Calculated properties

* Cd4S3Te [Cm, monoclinic], -1.5% strain applied along the [100] axis: PBEsol (remark: without LO-TO splitting) top optical phonon 280 cm-1
* BaBe2Sb2 [I4/mmm, tetragonal]: PBEsol energy of formation -0.34 eV/atom
* CaLa2Ir [R3m, rhombohedral]: SOGGA energy of formation -0.32 eV/atom
* Sc2PSe [P4/mmm, tetragonal]: PBEsol (remark: without LO-TO splitting) top optical phonon 311 cm-1
* Ca2Y2AgAuTe6 [Amm2, orthorhombic]: r2SCAN density 6.194 g/cm³, mean distance to the nearest neighbour 2.905 Å, lattice constant a 11.43 Å, lattice constant b 4.303 Å, lattice constant c 14.48 Å, mean distance from Ag to its 4 nearest neighbours 2.785 Å
* Cs2RbTlCl4 [I4/mmm]: LDA (remark: without LO-TO splitting) top optical phonon 154 cm-1
* V2O3 [Immm, orthorhombic]: r2SCAN energy of formation -2.49 eV/atom; vs expt.: V2O3 (R-3c): formation enthalpy = -1228 kJ/mol (298 K)
* TaAgNi2 [I4/mmm, tetragonal]: MACE-MPA-0 (machine-learned potential) volume 14.2 Å³/atom
* AlTe [Fm-3m, cubic], +1.5% strain applied along the [001] axis: HSE06 volume 24.7 Å³/atom
* MgCd3SSe3 [R3m, rhombohedral], (0001) biaxial strain, ε∥ = +2%, ε⊥ = 0: r2SCAN (remark: without LO-TO splitting) top optical phonon 294 cm-1
* Ge2S3 [R-3m, rhombohedral]: LDA density of states within about 0.2 eV of the Fermi level 0.329 states/eV per atom
* orthorhombic ZnSiN2 [Pna21]: vdW-DF2 energy of formation -0.74 eV/atom